Simulation summary

Crystal; Space group; Functional; Real part of the dielectric function at 633 nm; Imaginary part of the dielectric function at 633 nm
AuAlBr5; C2/c; r2SCAN+rVV10; 2.6; 0.92
Mn2Fe; Cmcm; DFT-r2SCAN; -1.3; 21
SrYNi2As2; P-3m1, trigonal; DFT-r2SCAN; 3.4; 11
Mn2NiCuSb2; R3m, rhombohedral; DFT-r2SCAN; 10; 10
Ni7Ge2Si; I4/mmm, tetragonal; DFT-r2SCAN; -9.8; 18
Mg3AgZn; Cmcm, orthorhombic; DFT-r2SCAN; -28; 15
La3Al2Si2; C2/m, monoclinic; DFT-r2SCAN; 4.5; 19
Zr2Pt9Cu; P4/mmm, tetragonal; DFT-r2SCAN; 5.2; 38
YRe4B4; P42/nmc, tetragonal; DFT-r2SCAN; 1.1; 23
Ta3Fe; Pm-3n, cubic; DFT-r2SCAN; -12; 36
BaYPd2P2; P-3m1, trigonal; DFT-r2SCAN; 3.3; 16
SmPd2Ge; Pnma, orthorhombic; DFT-r2SCAN; 1.5; 24